| compound | space group | theory | calculated energy gap [eV] |
|---|---|---|---|
| Hf6NO | R-3 | AM05 | 0.00 |